Simulation summary

DFT (PBEsol) run on Ti4Zn3 in P6/mmm (remark: doubtful) finished: intrinsic resistivity at 300 K = 50.5 μΩ-cm
DFT (PBEsol) run on TaNb2Ge6 in No. 21 finished: intrinsic resistivity at 300 K = 49.2 μΩ-cm
DFT (PBEsol) run on ScPdCuSn in No. 216 finished: intrinsic resistivity at 300 K = 33.2 μΩ-cm
r2SCAN meta-GGA run on Ta3Mo2 in No. 166 finished: intrinsic resistivity at 300 K = 12.6 μΩ-cm
DFT (PBEsol) run on Mo2C in No. 164 finished: intrinsic resistivity at 300 K = 11.0 μΩ-cm [lab value: Mo2C (hexagonal, P63/mmc): resistivity = 57 μΩ cm]
r2SCAN meta-GGA run on Y2CoAl3 in Cm finished: intrinsic resistivity at 300 K = 88.3 μΩ-cm
DFT (PBEsol) run on Mo2CuAl5 in No. 123 (remark: doubtful) finished: intrinsic resistivity at 300 K = 29.9 μΩ-cm
DFT (PBEsol) run on V2AgCu in No. 99 finished: intrinsic resistivity at 300 K = 55.5 μΩ-cm